Computed values

Q: What does PET-MAD-S 1.6 (machine-learned potential) give for monoclinic SnTe$_5$ (P2/m)?
A: The V/N is 32.9 Å³ per atom.

Task: estimate the HSE06 result for a neutral missing indium atom (site 1 of 3) in orthorhombic Sc$_3$In$_5$ (Cmmm) (32-atom cell, Sc-rich growth conditions) (remark: doubtful: it includes the strain energy of another functional's geometry).
Answer: E$_{form}$ 0.21 eV

Task: estimate the r²SCAN+D3(BJ) result for VTiZrHfTe8 (No. 8).
Answer: magnetic moment per atom 0.13 μB per atom

Q: What does HSEsol give for the (010) orthorhombic ordered Mg$_{0.5}$Hg$_{0.5}$S surface (Pmc2$_1$) (film 7.0 angstroms in thickness)?
A: The CBM depth below vacuum is 4.25 eV.

Task: estimate the PBEsol+D3(BJ) result for Ge substituting for O (site 2 of 2) in Cu4O3 (I41/amd) (16.7% Ge).
Answer: DOS within ~0.4 eV of E$_F$ 0.389 states/eV per atom, total magnetic moment per cell 0.002 μ_B and max. atomic spin moment m$_s$ 0.005 μ_B

Q: What does AM05 give for La substituting for Ba in Ba2SrAu (P4/mmm) (1 in 16)?
A: The DOS within ~0.4 eV of E$_F$ is 1.070 states/eV per atom.

Q: What does HSE06 give for the (010) surface of NaMn3O6 (C2/m) (8.4 Å film)?
A: The CBM depth below vacuum is 3.70 eV.

Task: estimate the HSE06 result for Zn substituting for In in Ti2MnIn (P4/mmm) (1 in 8) (remark: doubtful: it includes the strain energy of another functional's geometry).
Answer: substitution energy E$_{sub}$ -0.20 eV

Q: What does PET-OMat-S (machine-learned potential) give for neutral antisite nickel on the hafnium sublattice (14-fold site) in hexagonal HfPdNiAl (P$\bar{6}$m2) (relative to the pure elements, supercell of 32 atoms)?
A: The E$_{form}$ is 2.30 eV.

Q: What does HSE12 give for the (100) tetragonal SrMnGe surface (P4/nmm) (film 7.9 angstroms in thickness)?
A: The calculated electronic band gap is 0.00 eV.

Q: What does HSEsol give for tetragonal Nb$_{14}$MoIn (P4/mmm)?
A: The DOS within ~0.4 eV of E$_F$ is 0.860 states/eV per atom.

Q: What does PBEsol give for a neutral K vacancy (9-fold site) in K3LiIrO4 (C2/c) (36-atom cell)?
A: The total magnetic moment per cell is 11 μ_B and the max. atomic spin moment m$_s$ is 1.153 μ_B.

Task: estimate the r²SCAN+rVV10 result for the (100) monoclinic Ti$_2$Pt$_3$Zn surface (C2/m) (film 12.3 angstroms in thickness).
Answer: DOS within ~0.2 eV of E$_F$ 0.559 states/eV per atom, spin polarisation near the Fermi level 20.71 % and max. atomic spin moment m$_s$ 0.766 μ_B

Task: estimate the LDA result for platinum-site gold in rhombohedral Pt$_2$Ni$_3$ (R$\bar{3}$m) (dopant: Au, 25%).
Answer: DOS within ~0.4 eV of E$_F$ 1.516 states/eV per atom, spin polarisation near the Fermi level -48.12 %, total magnetic moment per cell 4.59 μ_B and max. atomic spin moment m$_s$ 0.720 μ_B

Q: What does AK13 give for Rb2NiAs2 (C2/c)?
A: The calculated largest energy gap near the Fermi level is 0.646 eV and the calculated energy of the lowest unoccupied state relative to the highest occupied state is 0.646 eV.

Task: estimate the r2SCAN result for tetragonal ordered Sn$_{0.2}$Ge$_{0.8}$ (I4$_1$/a).
Answer: DOS within ~0.2 eV of E$_F$ 0.007 states/eV per atom